Computed values

## Cl in place of one Si atom 2.1 Å below the Sc-terminated ScSi(010) surface, axes c < a < b
rev-vdW-DF2 results
remark: run without spin, though it may be magnetic
height of Cl above the clean surface's top atoms: -2.65 Å
displacement of Cl from the lattice site: 0.58 Å
distance from Cl to the nearest Sc: 2.38 Å
Bader charge of Cl: -0.98 e
largest displacement of a host atom: 0.23 Å